DFT results

| Formula | Symmetry | Case | Method | Result |
|---|---|---|---|---|
| Si5Ge3 | P-43m | +2.4% biaxial strain in the (111) plane, other dimensions held | DFT-PBE | hole eff. mass (directional harmonic avg.) 0.145 m_e; energy relative to the unstrained structure 14.78 meV atom⁻¹; mean in-plane normal stress in the tension-positive convention 4.316 GPa |
| ordered Ta$_{0.5}$Nb$_{1.5}$CN | #139 | -0.5% biaxial strain in the (001) plane | DFT-r2SCAN | unit-cell edge length a 4.417 angstrom; lattice parameter c 8.913 angstrom; mass density 9.774 g/cc; average nearest-neighbor distance 2.206 angstrom; shortest Nb–neighbor distance in the first coordination shell 2.208 angstrom; d$_{max}$ from Nb to its first coordination shell 2.254 angstrom |